Relaxed structures from a DFT study of the gas-phase protolysis Ru(CH3)Cp(CO)2 + CH3CH2OH → Ru(CH3CH2O)Cp(CO)2 + CH4

They can include metastable forms and fragments. Learned potentials proposed many of the starting structures.

An intermediate (10 C, 14 H, 3 O and 1 Ru atoms, singlet), relaxed in ωB97X-D3(BJ):
28
pbc="F F F"
Ru -0.416 0.37 0.942
C -2.452 -0.302 -0.488
H -1.924 -1.244 -0.311
H -3.458 -0.347 -0.052
H -2.481 -0.113 -1.567
C -1.403 0.084 2.955
H -2.456 0.273 3.163
C -0.352 1.013 3.08
H -0.447 2.052 3.393
C 0.873 0.361 2.667
H 1.872 0.796 2.675
C 0.559 -1.007 2.383
H 1.268 -1.747 2.012
C -0.837 -1.176 2.514
H -1.389 -2.099 2.341
C 0.717 -0.419 -0.568
O 1.719 -1.093 -0.444
C 0.017 2.03 0.213
O 0.331 3.066 -0.167
C 2.143 0.301 -3.288
H 2.658 -0.058 -4.194
H 2.871 0.324 -2.463
H 1.787 1.326 -3.474
C 0.982 -0.617 -2.947
H 0.255 -0.66 -3.772
H 1.336 -1.636 -2.729
O 0.233 -0.122 -1.822
H -2.004 0.646 -0.053
